First-principles data

In$_6$N$_3$PAs$_2$ (space group P31m), pressure: 4 GPa; DFT-PBEsol; volume 19.9 Å³ per atom
ZnTi$_2$Mo (space group P4/mmm); vdW-DF3-opt2; volume 15.4 Å³ per atom
Ti$_2$NbMo$_5$ (space group C2/m); DFT-r2SCAN; electron-phonon coupling constant λ 0.630; electrons' mean free path at 300 K 5.294 nm
Mg5Se3Te2 (space group R3m); DFT (LDA); electron effective mass 0.18 electron masses
PbCdSn$_2$Se$_4$ (space group P2/m), uniaxially strained by +0.75% along [100]; HISS; volume 26.6 Å³ per atom
K$_2$TlCl$_3$ (space group Immm), +1% (100) biaxial strain; DFT-PBEsol (remark: without LO-TO splitting); highest zone-center phonon 142 cm⁻¹
Ba$_3$Au$_2$Hg$_2$As$_4$ (space group P-3m1); DFT-PBEsol (remark: without LO-TO splitting); highest zone-center phonon 154 cm⁻¹
Ag$_2$Zn$_4$AlSi (space group P-6m2); DFT-PBEsol; volume 16.2 Å³ per atom
wurtzite MgSe (space group P6$_3$mc), +3.6% (11-20) biaxial strain; DFT-r2SCAN; volume 27.2 Å³ per atom
ordered Mg$_{0.5}$Zn$_{0.5}$S (space group Pmn2$_1$); DFT-r2SCAN; formation energy -1.28 eV per atom
LaLu$_3$N$_2$Se$_2$F$_2$ (space group Cm), +0.5% (010) biaxial strain; r²SCAN+D3(BJ)-ATM+SOC; computed band gap 1.91 eV
Cs$_3$RbPd$_2$Se$_4$ (space group C2); vdW-DF3-opt2; formation energy -0.94 eV per atom
Al4Sb3As (space group Pm-3m); DFT-PBEsol; volume 21.9 Å³ per atom
TaTe$_4$ (space group P4/mcc), uniaxially strained by +1.6% along [001]; vdW-DF3-opt1 (remark: without LO-TO splitting); highest zone-center phonon 177 cm⁻¹
ordered Cd$_{0.5}$Zn$_{0.5}$S (space group P3m1); DFT-r2SCAN; density 4.484 g/cm³; mean distance to the nearest neighbour 2.409 Å; lattice constant a 3.964 Å; lattice constant c 19.75 Å; mean distance from the S site to its 4 nearest neighbours 2.445 Å
Li$_2$BaTiO$_4$ (space group I-42m); BEEF-vdW; volume 13.7 Å³ per atom
ordered HfS$_{1.5}$Se$_{0.5}$ (space group C2/m); HSE06+D3(BJ); computed smallest direct gap 1.435 eV; hole mass (harmonic mean over directions) 0.328 m_e
BeMg$_3$S$_4$ (space group I-42m); MS-B86bl; volume 20.8 Å³ per atom
CuCd$_2$As$_2$O$_8$ (space group P-1); TPSSh; magnetic moment 0.08 μB per atom
NbMo2Pt (space group Ama2); OFR2 (remark: doubtful: it includes the strain energy of another functional's geometry); formation energy -0.22 eV per atom
Rb$_2$LaScS$_4$ (space group P-3m1), cell parameters taken from Rb$_2$YScS$_4$; DFT-HSE06; computed band gap 2.82 eV
K$_2$GeBr$_4$ (space group C2/m), cell parameters taken from K$_2$SnBr$_4$; GW (G0W0@PBEsol); computed band gap 3.74 eV
BaPdSi$_2$ (space group R-3m); PET-OMAD-S (machine-learned potential); shear modulus (Hill average) 33.51 GPa; Young's modulus (Hill average) 86.53 GPa; elastic constant C11 142.9 GPa; elastic constant C12 83.97 GPa; elastic constant C13 26.58 GPa; elastic constant C33 96.17 GPa
Mg$_2$Zn$_4$S$_5$Te (space group P3); DFT (LDA); formation energy -1.00 eV per atom
K$_2$FeGeTe$_4$ (space group I-42m), uniaxially strained by -1% along [001]; DFT-r2SCAN; mean transverse strain 0.189 %
Sr$_2$Sc$_2$O$_5$ (space group P4/mmm); rigid-ion Morse (force field); elastic constant C44 34.12 GPa; Poisson's ratio (Hill average) 0.320
ordered Mg$_{0.5}$Cd$_{0.5}$Te (space group P-4m2); DFT-HSE06; computed band gap 2.31 eV
RbAuClF$_2$ (space group C2/m); DFT-PBEsol; shear modulus (Hill average) 3.65 GPa; Young's modulus (Hill average) 9.74 GPa; highest zone-centre vibration of the computed cell 581.5 cm⁻¹; Poisson's ratio (Hill average) 0.335; longitudinal speed of sound in a polycrystal 1.737 km/s; transverse speed of sound in a polycrystal 0.866 km/s
Y$_2$MnCo$_2$ (space group Immm); TM; magnetic moment 0.69 μB per atom
Hf$_2$Mo$_3$Pt (space group R-3m); DFT-HSE06; volume 17.5 Å³ per atom
ordered Sn$_{0.25}$Ge$_{0.75}$Te (space group Pm-3m); DFT-PBEsol (remark: doubtful: the cell and its end members may not have kept one structure); energy of mixing from SnTe and GeTe in the Fm-3m structure 23.72 meV/atom
InAl$_5$As$_6$ (space group C222); DFT-PBEsol; formation energy -0.39 eV per atom